Simulation summary

[r2SCAN meta-GGA] orthorhombic TaV2B4 (space group #71): Fermi-level DOS projected onto Ta 5d orbitals (per eV per Ta atom) = 0.41, Fermi-level DOS projected onto V 3d orbitals (per eV per V atom) = 0.94, Fermi-level DOS projected onto B 2p orbitals (per eV per B atom) = 0.065
[r²SCAN+rVV10] Sr3RhBi3 (space group C2/m): density of states at the Fermi energy = 0.50 per eV per atom
[r2SCAN meta-GGA] monoclinic LaRhGeSi (space group #11): reflectivity at 450 nm = 45 %, reflectivity at 550 nm = 46 %, reflectivity at 633 nm = 47 %, reflectivity at 650 nm = 48 %
[r2SCAN meta-GGA] Sr5In4Sn (space group P4/mmm): nearest-neighbour Sr–In distance = 3.47 Å, nearest-neighbour Sr–Sn distance = 3.50 Å